DFT results

Task: estimate the scalar-relativistic CCSD(T) result for a free pair of neutral copper and rhenium atoms (pair energy minus the sum of the isolated-atom energies, lowest state found) (remark: not checked against measurements).
Answer: interaction energy at a separation of 0.35 Å 7672.8 eV and interaction energy at a separation of 0.9 Å 250.1 eV

Q: What does rev-vdW-DF2 give for NH3* dissociation to NH2* + H* on F/Mo(110) with 7.1 F atoms/nm² (A = 1.12 nm²) (remark: this method missed its lab check on clean surfaces' barriers; the barrier may be too high, as the path starts above the reactants' lowest state; the layer rearranges into a higher form than its reference, and a lower one may exist; any barrier to entering the layer is left out)?
A: The apparent activation energy relative to the gas-phase reactant is -0.10 eV.